zinc-blende gallium(III) phosphide, (Si_{Ga}–V_{P}) defect complex, lowest-energy configuration for each charge state; DFT (r2SCAN) (remark: the pair may not be bound; not checked against measurements); V_rel (q = +2, E_F = VBM): 1.6 Å3; relaxation volume in charge state +2 with the Fermi level at the conduction band minimum: -4.5 Å3; change in formation energy per unit tensile biaxial strain in the (001) plane for charge state +2 with the Fermi level at the valence band maximum: -10 meV/%; strain derivative of the defect formation energy for uniaxial stress along [110] (tensile strain positive), charge state +2, E_F at the VBM, minimum over defect orientations: -8 meV/%; maximum strain derivative of the defect formation energy over orientations, uniaxial tension along [110], charge state +2, Fermi level at the VBM: -2 meV/%
c-boron monoarsenide, (V_{B}–Hᵢ) defect complex, lowest-energy configuration for each charge state; hybrid DFT (HSE06) (remark: not checked against measurements); V_rel (q = -2, E_F = VBM): 2.4 Å3; relaxation volume in charge state -2 with the Fermi level at the conduction band minimum: 4.6 Å3; change in formation energy per unit tensile biaxial strain in the (001) plane for charge state -2 with the Fermi level at the valence band maximum: -34 meV/%; strain derivative of the defect formation energy for uniaxial stress along [110] (tensile strain positive), charge state -2, E_F at the VBM, minimum over defect orientations: -24 meV/%; maximum strain derivative of the defect formation energy over orientations, uniaxial tension along [110], charge state -2, Fermi level at the VBM: -9 meV/%
alpha-quartz SiO2 (P3221), Hg on Si's site, in its lowest form at each charge; DD-r2SCAN (remark: a doubtful state; depends on the cell's size; not checked against measurements); V_rel (q = 0): 41.7 Å3; slope of the defect formation energy versus biaxial strain in the (001) plane (tensile positive) for charge state 0: -223 meV/%; dE_f/dε for uniaxial stress ∥ [100] (ε > 0 in tension, q = 0, min. over orientations): -165 meV/%; strain derivative of the defect formation energy for uniaxial stress along [100] (tensile strain positive), charge state 0, maximum over defect orientations: -14 meV/%
beta-gallia, Kᵢ, in the energetically most favorable arrangement on its migration route; hybrid DFT (HSE06) (remark: a rival form or path lies close; not checked against measurements); V_rel (q = +1, E_F = VBM): 21.9 Å3; relaxation volume in charge state +1 with the Fermi level at the conduction band minimum: 29.3 Å3
m-hafnium dioxide, Ruᵢ, lowest-energy configuration for each charge state; hybrid DFT (HSE06) (remark: not checked against measurements); V_rel (q = 0): 10.0 Å3; slope of the defect formation energy versus biaxial strain in the (001) plane (tensile positive) for charge state 0: -246 meV/%; strain derivative of the defect formation energy under uniaxial tension along [100], charge state 0: -180 meV/%
monoclinic AlCu (C2/m), Mg_{Cu}, the 4i Cu position whose shortest interatomic distance is 2.49 Å, to Al, lattice parameter β = 125°; DFT (r2SCAN); defect relaxation volume (240-site supercell): 9.6 Å3; minimum interatomic distance between the defect atom and Cu: 2.55 Å; displacement of the Mg defect atom from its site center: 0.12 Å; Bader charge of the Mg defect atom: 1.56 e
W (Im-3m), interstitial N; DFT (r2SCAN); defect relaxation volume (216-site supercell): 7.8 Å3; minimum interatomic distance between the defect atom and W: 1.92 Å; Bader charge of the N defect atom: -1.66 e
elemental silicon-I, Heᵢ, in the energetically most favorable arrangement on its migration route; hybrid DFT (HSE06) (remark: the same calculation in r2SCAN missed its lab check); V_rel (q = 0): 4.2 Å3
zinc-blende carborundum, Fe_{Si}, lowest-energy configuration for each charge state; hybrid DFT (HSE06) (remark: not checked against measurements); V_rel (q = -1, E_F = VBM): 4.7 Å3; relaxation volume in charge state -1 with the Fermi level at the conduction band minimum: 5.1 Å3; change in formation energy per unit tensile biaxial strain in the (001) plane for charge state -1 with the Fermi level at the valence band maximum: -90 meV/%; slope of defect formation energy vs. tensile strain, uniaxial stress along [110], charge -1, Fermi level at the valence band edge: -48 meV/%
wurtzite BeO (P63mc), interstitial H, in the lowest form on its migration path; DFT-PBEsol (remark: a rival form or path lies close; not checked against measurements); V_rel (q = +1, E_F = VBM): 4.7 Å3; relaxation volume in charge state +1 with the Fermi level at the conduction band minimum: 12.4 Å3
B1 magnesia, Hf_{Mg}, lowest-energy configuration for each charge state; DFT (r2SCAN) (remark: not checked against measurements); V_rel (q = 0): 10.1 Å3
cubic cobalt monoaluminide (CoAl) (Pm3̄m), V_Al–B complex, B coordination: 8 Co + 6 Al; DFT (r2SCAN) (remark: run without spin, though r2SCAN would give the crystal moments; rough, from a coarse k-mesh); trace of the relaxation volume tensor: -7.6 Å3